Simulation summary

rev-vdW-DF2 gives trigonal MgZn5Se4Te2 (P31m) a computed widest gap near the Fermi level of 1.103 eV and a computed gap between filled and empty levels of 1.103 eV.